When tetragonal Hf-W-Ag compound HfWAg in P4/nmm, tetragonal (cell parameters taken from HfTaAg) is calculated with r2SCAN meta-GGA, the mean NN distance is 2.875 Å and the average W-site bond length (14 nearest neighbors) is 3.084 Å.

We ran r2SCAN meta-GGA on tetragonal Y-Pb compound Y2Pb in P4/nmm, tetragonal (cell parameters taken from Y2Sb) and found that its mean NN distance is 3.151 Å and its average Pb-site bond length (9 nearest neighbors) is 3.233 Å.